TPSS gives Mg3Cd4HgSe8 in Pm, monoclinic a hole conductivity effective mass (directional harmonic mean) of 0.329 m_e.